{"formula": "SiO2 on the polar faces of 4H-SiC", "case": "C atom (bonded to 3 Si at 1.83 to 1.84 Å; 2.1 Å from the defect's centre; 3.2 Å into the 4H-SiC from the interface at the C face (000-1) of 4H-SiC) at a Si vacancy (charge -2; spin moment 2 μB; 3.8 Å into the 4H-SiC from the interface at the C face (000-1) of 4H-SiC) in a stack", "xc": "HSE06", "remark": "one small model of the interface", "ground-state intrinsic atomic orbital (IAO) charge on the carbon atom [e]": -0.86}